According to r2SCAN, monoclinic K<sub>2</sub>GeBr<sub>6</sub> (space group P2<sub>1</sub>/c) has a mass per unit volume of 3.699 g cm⁻³, an average nearest-neighbor distance of 2.688 Å, a length of lattice vector a of 7.334 Å, a b-axis length of 7.372 Å, a lattice parameter c of 12.74 Å and a conventional-cell β of 124.8 degrees.

According to AM05, GeSi8C3 (space group Cm) has a D(E) averaged from about 0.4 eV below to about 0.4 eV above E<sub>F</sub> of 0.120 states/eV per atom.

At the PET-OMAD-S (machine-learned potential) level, tetragonal Hg<sub>2</sub>HfSe<sub>4</sub> (space group I-4) (remark: without LO-TO splitting) shows a top zone-centre optical mode of 228 cm-1.

According to r2SCAN, a free-standing 2D crystal of CoCl<sub>2</sub> (biaxially strained in plane by +3.6%) has a net magnetization of 1.00 μB per atom.